Simulation summary

Pt₇Cu (Fm3̄m, #225), Mg atom occupying a Pt lattice site (next to 2 Cu and 10 Pt), 1 in 28; DFT (r2SCAN); substitution energy -1.98 eV
monoclinic Cu₂SiS₃ (Cc, #9), Sn atom occupying a Si lattice site, 1 in 6; DFT (r2SCAN); substitution energy 0.94 eV
Ba3SnO (Imma), N substituting for O, 1 in 6; DFT (PBEsol); substitution energy 4.08 eV
AlB2-type uranium diboride, La atom occupying a U lattice site, 1 in 12; r2SCAN-L (remark: doubtful: it includes the strain energy of another functional's geometry); substitution energy 1.83 eV
La₄GeAs₂ (I4̄2d, #122), Cu atom occupying a Ge lattice site, 1 in 4; PET-OMAD-S (machine-learned potential); substitution energy 1.39 eV
PdSi₃P₂ (P1, #1), As atom occupying a Si lattice site (site 6 of 6), 1 in 18; hybrid DFT (HSE06) (remark: doubtful: it includes the strain energy of another functional's geometry); substitution energy 1.18 eV
MgAu₄Zn₂Al (R3̄m, #166), Pb atom occupying an Al lattice site, 1 in 4; MACE-MPA-0 (machine-learned potential); substitution energy 1.41 eV
Cu₂HgSiSe₂Te₂ (Fmm2, #42), Sb atom occupying a Hg lattice site, 1 in 4; WC (remark: doubtful: it includes the strain energy of another functional's geometry); substitution energy 1.05 eV
ScCd₃InO₆ (R3m, #160), Zn atom occupying an In lattice site, 1 in 4; DFT (PBEsol); substitution energy 2.71 eV
V₃Ni (Pm3̄n, #223), Zr atom occupying a vanadium lattice site, 1 in 24; DFT (r2SCAN); substitution energy 0.82 eV
La₂Ir₄InAs₃ (P4̄m2, #115), Ge atom occupying an As lattice site (8-fold site), 1 in 12; DFT (r2SCAN); substitution energy 0.03 eV
arsenic(III) telluride (P1̄, #2), Bi atom occupying an As lattice site (3-fold site), 1 in 20; r2SCAN+D3(BJ); substitution energy -0.53 eV
Ba₃CaFe₂O₉ (P3̄m1, #164), In atom occupying a Fe lattice site, 1 in 4; r2SCAN+rVV10; substitution energy 2.08 eV
chalcopyrite zinc germanium arsenide, B atom occupying a Ge lattice site, 1 in 8; DFT (r2SCAN); substitution energy 1.16 eV
LaRh₆Se₈ (R3̄, #148), P atom occupying a Se lattice site (3-fold site), 1 in 16; MACE-MPA-0 (machine-learned potential); substitution energy -0.26 eV
ZrTaIr2 (P4/mmm), Co substituting for Ir, 1 in 16; DFT (r2SCAN); substitution energy 1.37 eV